Simulation summary

formula; case; method; remark; computed E_gap [eV]
Sc/Sb co-substituted rutile TiO2 (1 Sc and 1 Sb per 8 f.u., each replacing one Ti); lowest-energy config. found, stress = 0, SG C2/m; HSE06 on r2SCAN+rVV10 geometries; not checked against measurements; 3.63